First-principles data

According to PBEsol ΔSCF on r2SCAN geometries, the Y-Al pair (YZr–AlHf) in HfZrO₄ (Pc) (polar orthorhombic phase, Hf and Zr in alternate (001) planes, charge -2, atom: Y with 8 O at 2.13 to 3.04 Å, part of the defect) (remark: such values missed their lab check, which had only other elements) has an Y 3d XPS chemical shift vs. Y on the Hf site (q = -1) of -0.04 eV.